First-principles data

Calculations on Hf2NbO6 in P-3m1 with MACE-MPA-0 (machine-learned potential) yield a G_VRH of 101.2 GPa, a Young's modulus E in the Hill approximation of 269.9 GPa, an elastic stiffness c11 of 413.9 GPa, an elastic stiffness c12 of 180.4 GPa, an elastic stiffness c13 of 234.0 GPa and an elastic stiffness c33 of 324.9 GPa. Calculations on orthorhombic W₂Ir₃Co₃ intermetallic in No. 38 with PBEsol yield a volume per atom of 13 Å3/atom.